Computed values

We ran r²SCAN+rVV10 on a single magnesium adatom on the (111) surface of TiN with a full monolayer of oxygen where the next nitrogen layer would be (remark: an idealized termination) and found that its minimum adatom–O distance in the ground-state adsorption geometry is 1.94 Å, its adatom height at the lowest-energy site, relative to the outermost atom of the clean surface is 1.18 Å, its Bader charge at the lowest-energy site is 1.74 e and its adatom local spin magnetic moment, magnitude, by Hirshfeld analysis at the energetically most favorable site is 0.00 μ_B. We ran r²SCAN+rVV10 on an individual osmium atom on a bare (0001)-oriented alpha-Al2O3 substrate and found that its adatom–O bond length (shortest) at the lowest-barrier diffusion transition state is 2.33 Å, its zTS − z_top(clean) for the lowest-barrier hop is 1.78 Å, its atoms-in-molecules (AIM) charge at the saddle point of the minimum-barrier hop is -0.03 e and its adatom spin moment magnitude (Hirshfeld) at the lowest-barrier hopping saddle point is 3.75 μ_B.